compound & symmetry & system & method & scalar surface stress ½ Tr f (positive if tensile) [N/m] \\
\hline
CaLaMg & P4/nmm, tetragonal & (101) facet, top layer half a layer of Mg, then CaLa & r²SCAN & 0.7 \\
NbPt$_{2}$Zn & P4/mmm, tetragonal & (100) facet, top layer half a layer of Pt, then NbZn & r²SCAN & 4.1 \\
RhCuGa2 & Cmme & (001) surface, ending in half a plane of Cu over Ga & r²SCAN & 1.7 \\
CaMgPb & Pnma, orthorhombic & (100) facet, top layer Ca, then Mg & r²SCAN & 0.2 \\
Ba$_{2}$SnF$_{8}$ & C2/m, monoclinic & (010) facet, top layer 2 F, then Ba$_{2}$SnF$_{4}$ & r²SCAN & 0.4 \\
EuBN$_{2}$ & R$\bar{3}$c, rhombohedral & (11$\bar{2}$0) facet, top layer N, then 2 Eu & r²SCAN & 2.8 \\
CaPdAl & Pbcm & (100) surface, ending in Ca over Pd & r²SCAN & 1.3 \\
SrGaGe & P63/mmc & (0001) surface, ending in half a plane of Sr over Ge & r²SCAN & 0.1 \\
MgRu$_{2}$O$_{6}$ & P4$_{2}$/mnm, tetragonal & (101) facet, top layer O, then RuO & r²SCAN & -2.2 \\
C15 CaNi2 & Fd-3m & (100) surface, ending in half a plane of Ni over Ca & r²SCAN & 1.9 \\
Mn$_{3}$Sb$_{4}$(N$_{2}$H$_{4}$)$_{2}$(OH)$_{2}$S$_{8}$ & P$\bar{1}$, triclinic & (001) facet, top layer Sb, then S, S, Sb and S & r2SCAN+rVV10 & 0.0 \\
Heusler Co$_{2}$FeGe & - & (100) facet, top layer half a layer of FeGe, then 2 Co & r²SCAN & 3.0 \\
YPt$_{2}$In & P6$_{3}$/mmc, hexagonal & (0001) facet, top layer half a layer of In, then Pt & r²SCAN & 1.0 \\
Sr$_{6}$FeIr$_{2}$O$_{12}$ & C2/m, monoclinic & (100) facet, top layer half a layer of Fe, then Sr & r²SCAN & 0.2 \\
LaY$_{3}$As$_{4}$ & Cmmm, orthorhombic & (110) facet, top layer half a layer of LaY, then 2 As & r2SCAN+rVV10 & -0.3 \\
NiPdGe & P4/nmm & (100) surface, ending in half a plane of NiPdGe over NiPdGe & r²SCAN & 0.3 \\